Computed values

MnCaO2 in P4/mmm was studied in r²SCAN+U, where its ab-plane hole mass equals 3.0 m0 and its hole mass parallel to the c-axis equals 4.0 m0.
AlAsO3 in R-3 was studied in r²SCAN+rVV10, where its ab-plane hole mass equals 0.97 m0 and its hole mass parallel to the c-axis equals 2.8 m0.
Within r2SCAN, B-type Sc2O3 is found to have a hole mass 10° off the a-axis of 1.5 m0, a b-axis hole mass mh,b of 1.8 m0 and a valence-band hole effective mass at an angle of 10° to the reciprocal axis c* of 3.9 m0.
Ba2Sb2O7 in Imma was studied in r2SCAN, where its hole mass parallel to the c-axis equals 1.2 m0, its b-axis hole mass mh,b equals 1.9 m0 and its hole effective mass along the a axis equals 4.8 m0.
Ba2CrTaSe6 in C2/m was studied in r²SCAN+rVV10, where its b-axis hole mass mh,b equals 0.27 m0, its hole effective mass mh* at 3° to the [10−1] axis equals 1.0 m0 and its hole effective mass along [101] equals 3.0 m0.
C6H9N3OS in P21/c was studied in r²SCAN+rVV10, where its effective mass of holes at 9° to the c-axis equals 9.9 m0, its b-axis hole mass mh,b equals 16 m0 and its hole effective mass at 9° from the a* axis equals 37 m0.
ZnPtTeO6 in P-31c was studied in r2SCAN, where its ab-plane hole mass equals 3.5 m0 and its hole mass parallel to the c-axis equals 2.9 m0.
Within r²SCAN+rVV10, PaPbTl2Cl8 in Pmmm is found to have a hole effective mass along the a axis of 16 m0.
MnLiCs2O4 in Cmc2_1 was studied in r²SCAN+U, where its hole effective mass along the a axis equals 3.0 m0 and its b-axis hole mass mh,b equals 14 m0.
Within r²SCAN+rVV10, NpHgRbTe3 in Cmcm is found to have a hole mass parallel to the c-axis of 0.35 m0, a hole effective mass along the a axis of 0.51 m0 and a b-axis hole mass mh,b of 3.4 m0.
Within r²SCAN+rVV10, AgBSe2 in P-1 is found to have a hole effective mass mh* at 13° to the [11−1] axis of 0.29 m0, a hole effective mass mh* at 20° to the [1−10] axis of 1.5 m0 and a hole effective mass mh* at 11° to the [111] axis of 4.3 m0.
Within r²SCAN+rVV10, Rb2DyAcSe4 in P2/m is found to have a hole mass 5° off the a-axis of 0.56 m0, a b-axis hole mass mh,b of 0.90 m0 and a valence-band hole effective mass at an angle of 5° to the reciprocal axis c* of 3.2 m0.
Ti2MnNiO6 in R3 was studied in r²SCAN+U, where its ab-plane hole mass equals 7.6 m0.
MnCu2SiTe4 in I-42m was studied in r²SCAN+rVV10, where its ab-plane hole mass equals 0.78 m0 and its hole mass parallel to the c-axis equals 0.71 m0.
GeV2I6 in C2/m was studied in r²SCAN+U+rVV10, where its b-axis hole mass mh,b equals 1.3 m0, its effective mass of holes at 10° to the c-axis equals 1.4 m0 and its hole effective mass at 10° from the a* axis equals 3.7 m0.
TcCs2OF5 in I4mm was studied in r2SCAN, where its ab-plane hole mass equals 11 m0.
Within r2SCAN, Mg2SnSiP4 in I-4 is found to have an ab-plane hole mass of 0.82 m0 and a hole mass parallel to the c-axis of 0.67 m0.
Within r²SCAN+rVV10, RhBr2Cl in Fddd is found to have a hole mass parallel to the c-axis of 3.5 m0, a b-axis hole mass mh,b of 3.8 m0 and a hole effective mass along the a axis of 6.8 m0.
NiSr4O6 in R-3c was studied in r²SCAN+U, where its ab-plane hole mass equals 7.8 m0 and its hole mass parallel to the c-axis equals 4.3 m0.
Within r²SCAN+U+rVV10, Mn2CsSbCl8 in R32 is found to have an ab-plane hole mass of 8.8 m0 and a hole mass parallel to the c-axis of 9.9 m0.
Cr2SrBa2O6 in I4/mmm was studied in r²SCAN+U, where its ab-plane hole mass equals 2.7 m0.
ZrMnBa2Se5 in Cmc2_1 was studied in r²SCAN+rVV10, where its hole mass parallel to the c-axis equals 2.4 m0, its b-axis hole mass mh,b equals 3.3 m0 and its hole effective mass along the a axis equals 13 m0.
Within r2SCAN, Sr4Si2O7F2 in P21/c is found to have a hole effective mass mh* at 15° to the [10−1] axis of 16 m0, a hole effective mass mh* at 6° to the [101] axis of 30 m0 and a b-axis hole mass mh,b of 30 m0.
Within r²SCAN+rVV10, C16H11Cl2NOS in P-1 is found to have a mh* (3° from b*) of 22 m0.